Simulation summary

| Formula | Symmetry | Case | measured | Functional | Remark | Electron affinity [eV] |
|---|---|---|---|---|---|---|
| Cs2PdH2 | Pnnm | (001) surface, 10.8 Å film | - | HISS+SOC | - | 0.90 |
| (1 1 0)-oriented CsCl-type CsH surface | Pm3̄m, No. 221 | 15.8 Å slab | - | r2SCAN+D3(BJ) | doubtful: the cell, or its vacuum, may be too small for this result | 0.38 |
| (0 0 1)-oriented LaO₄Sb surface | I4₁/a, No. 88 | 5.8 Å slab | - | hybrid DFT (HSE06) | - | 3.46 |
| (1 0 0)-oriented F₄Fr₂Mg surface | I4/mmm, No. 139 | 8.4 Å slab | - | hybrid DFT (HSE06) | - | 1.03 |
| (1 0 0)-oriented S₂SnSr surface | P2₁/m, No. 11 | 8.4 Å slab | - | DFT-LDA | - | 3.35 |
| (1 0 0)-oriented CdSnTe₄Zn₂ surface | I4̄, No. 82 | 13.0 Å slab | - | DFT-LDA | doubtful: the cells may differ in a second way, such as a distortion that only some of them made, so their differences needn't come from the stated change | 4.32 |
| (0 1 0)-oriented Cl₅Cs₂Tl₃ surface | C2/m, No. 12 | 4.6 Å slab | - | optB88-vdW | - | 1.50 |
| (0 0 1)-oriented FNSr₂ surface | Fd3̄m, No. 227 | 10.6 Å slab | - | vdW-DF2 | - | 2.46 |
| (112̄0)-oriented O₆SnSrTe surface | P312, No. 149 | 5.3 Å slab | - | DFT (r2SCAN) | - | 3.91 |
| CdZn2S2Se | P63mc | (10-10) surface, 10.3 Å film | - | HSEsol | - | 3.86 |
| CuSO4 | - | neutral O vacancy (2-fold site) in a sheet, 24-atom cell | - | DFT (PBEsol) | doubtful | 6.77 |
| Ag₂AlF₅ | - | (010) slab, ≈14-Å-thick layer with the outermost F substituted by Br, indices in the ordered crystal's lattice basis | - | PBEsol+D3 | - | 5.77 |
| CsHSe | - | (100) slab, ≈10-Å-thick layer with the outermost Cs substituted by Rb, indices in the ordered crystal's lattice basis | - | PBEsol+D3(BJ) | - | 1.24 |
| (101̄1)-oriented Ag₂SrTe₂ surface | P3̄m1, No. 164 | 3.5 Å slab | - | hybrid DFT (HSE06) | - | 2.85 |
| Mg2CdSe3 | Cc | (010) surface, 19.0 Å film | - | DFT (r2SCAN) | - | 3.81 |
| AsClSe | P3m1, No. 156 | 2D sheet, 1 monolayer | - | mTASK | doubtful | 3.32 |
| Zr3S2Se4 | - | sheet | - | rev-vdW-DF2 | - | 5.38 |
| (0 0 1)-oriented BaO₃Ti surface | C2/m, No. 12 | 18.1 Å slab | BaO3Ti (phase not stated): electron affinity = 3.82 eV (conduction band minimum relative to vacuum) | r2SCAN+D3(BJ)-ATM | - | 2.80 |
| HfS₂Se₂Zr | Pm, No. 6 | 2D sheet, 2-layer slab | - | HSE06+D3(BJ) | doubtful | 4.92 |
| (1 0 0)-oriented MgO₆RhSr₂ surface | I4/m, No. 87 | 11.0 Å slab | - | hybrid DFT (HSE06) | not the ground state; doubtful | 4.93 |
| (1 1 0)-oriented Cu₂GeSe₃ surface | Cmc2₁, No. 36 | 11.7 Å slab | - | PBEsol+D3(BJ) | - | 4.39 |
| (112̄0)-oriented CCdN₂ surface | R3̄m, No. 166 | 8.8 Å slab | - | hybrid DFT (HSE06) | - | 2.26 |
| GeSSe | P21/c | sheet, 1 layer | - | r2SCAN+D3(BJ) | - | 3.70 |
| (1 0 0)-oriented CdCsInP₂ surface | C2/m, No. 12 | 6.8 Å slab | - | r2SCAN+SOC | - | 2.35 |
| (112̄0)-oriented HgNa₄P₂ surface | R3̄m, No. 166 | 9.9 Å slab | - | HSE06@PBE | - | 2.49 |
| (0 1 0)-oriented PbSSeSn surface | P2₁/m, No. 11 | 4.2 Å slab | - | TM | - | 3.32 |
| (112̄0)-oriented IrRbTe₂ surface | R3̄m, No. 166 | 8.2 Å slab | - | DFT (PBEsol) | - | 3.13 |
| CuB2C8N8 | C2/m | sheet, 1 layer | - | HSE06+D3 | - | 6.11 |
| (112̄0)-oriented As₂MgSn₂ surface | R3̄m, No. 166 | 4.0 Å slab | - | hybrid DFT (HSE06) | doubtful: this k-mesh is coarse for a metal | 4.34 |
| Cd3S2Te | P63mc | (10-10) surface, 11.1 Å film | - | hybrid DFT (HSE06) | - | 4.06 |
| (112̄0)-oriented CdPb₃S₂Se₂ surface | R3̄m, No. 166 | 10.4 Å slab | - | hybrid DFT (HSE06) | - | 3.90 |
| (0 0 1)-oriented Ag₂RaSe₄Si surface | I222, No. 23 | 12.5 Å slab | - | DFT (r2SCAN) | - | 3.50 |